compound & space group & functional & bulk modulus K [GPa] \\
\hline
erbium manganite & Pnma, No. 62 & r²SCAN+U & 181 \\